Calculated properties

double perovskite Ba2NaIO6 | PBEsol, at 300 K with vibrations | PBEsol volume at room temperature including vibrational effects: 14.67 Å³ per atom
ScCuSrTe3 (Cmcm, orthorhombic) | HSEsol | atomic volume: 27.0 Å³ per atom
AgAs (P212121, orthorhombic) | r²SCAN+rVV10 | ρ: 7.34 g/cm3 | formation energy ΔEcp relative to the most competing phases: 116 meV per atom | E_coh: 3.00 eV per atom
Al4Pt4Ce (Cmme, orthorhombic) | r2SCAN | atomic volume: 17.0 Å³ per atom
Pd3Ti3Si2P (P-62m, hexagonal) | r2SCAN | atomic volume: 14.7 Å³ per atom
YMn3NiB (P6/mmm) | r2SCAN | total magnetic moment per atom: 1.62 μB per atom
VEuHO2 (P4/mmm, tetragonal) | r2SCAN | atomic volume: 11.1 Å³ per atom
SnHf2O6 (Pca21, orthorhombic) | an optimally tuned hybrid with spin-orbit coupling | computed band gap: 5.49 eV